Within r2SCAN, NbWB2 (Amm2) is found to have a volume of 10.8 Å³ per atom. Within r2SCAN+rVV10, BaHg5Te (P4/nmm) is found to have a density of 10.00 g/cm³, a cohesive energy of 1.75 eV/atom and a states at Fermi level of 0.20 per eV per atom. NaLi2Sb (I-4m2) was studied in a fit to the RPA's screening (on r2SCAN's bands), where its inverse range of the screening equals 1.07 Å⁻¹. Na3Li(SO4)2 (P-3m1) was studied in r2SCAN+rVV10, where its density equals 2.88 g/cm³, its energy above competing phases equals 21 meV/atom and its cohesive energy equals 4.43 eV/atom.